Computed values

Within PBEsol, a CuRu3(111) slab (Pm-3m) (6.5 Å film) is found to have an E_surf of 2.11 J m⁻².

Within r²SCAN, a Ga-for-Al substitution (GaAl) in Nb2AlC MAX phase (P63/mmc) (1 in 8) is found to have a ΔE_sub of 0.02 eV.

Cu3AgBr4 (P-43m) was studied in AM05, where its longitudinal sound velocity vl (polycrystalline) equals 3.046 km/s, its isotropic aggregate VS equals 0.959 km/s and its Debye characteristic temperature from elastic data equals 112.1 K.

Tl2TiF6 (P-3m1) was studied in PBEsol, where its ⟨ε∞⟩ equals 3.305, its directionally averaged long-wavelength refractive index equals 1.818 and its refractive index difference ne − no equals -0.058.